Simulation summary

A vanadium substitutional on Nb in 2H-NbS₂ in P6₃/mmc, hexagonal (1 of 8 replaced) was studied in HSE06+D3(BJ) (remark: doubtful: the cells may be in different spin or electronic states, so their differences needn't come from the stated change), where its average DOS within approximately ±0.4 eV of the Fermi level equals 0.173 states/eV per atom.

Within HISS, TaNbFe₂B₂ in Amm2, orthorhombic is found to have an average DOS within approximately ±0.4 eV of the Fermi level of 0.196 states/eV per atom, a DOS spin polarization near EF of -11.47 % and a largest atomic spin magnetic moment of 3.005 μB.

Within HISS, a Fe substitutional on Pd in Pd₃In in Pm3̄m, cubic (1 of 24 replaced) is found to have an average DOS within approximately ±0.4 eV of the Fermi level of 0.296 states/eV per atom, a DOS spin polarization near EF of -4.07 %, a net spin magnetic moment per cell of 4.147 μB and a largest atomic spin magnetic moment of 3.694 μB.

A neutral H interstitial in NbPdGe in P-62m (27-atom cell) was studied in MGGAC, where its average DOS within approximately ±0.4 eV of the Fermi level equals 0.634 states/eV per atom.